Simulation summary

When one NH3 molecule in compacted amorphous SiO2 (energetically preferred site in one glass model, centered 1.84 Å from the nearest atom of the unperturbed network, closest approach H–O at 1.84 Å, guest at rest) is calculated with r²SCAN+rVV10 (remark: the glass is a bond-switching model), the Bader charge of the molecule is 0.03 e, the longest bond length in the molecule is 1.030 Å, the largest displacement of an atom of the glass is 0.68 Å and the strain energy of the glass is 1.87 eV.
We ran r²SCAN+rVV10 on one NO molecule in Si27C18O45H54 model of organosilicate glass (SiCOH) with a methyl-to-silicon ratio of 2:3 (transition-state structure in one cell's limiting constriction, whose centre lies 1.68 Å from the nearest atom of the undistorted network, shortest contact 2.51 Å from guest N to host H) (remark: the glass is a bond-switching model; the search can miss sites where the gas takes an electron or reacts; one of the path's saddles is unconfirmed, so the barrier may be too low; the top is approximate, as no saddle converged) and found that its Bader charge of the molecule is -0.02 e, its share of the free molecule's spin that stays on it is 0.99, its bond length in the molecule is 1.165 Å, its largest displacement of an atom of the glass is 1.38 Å and its strain energy of the glass is 0.10 eV.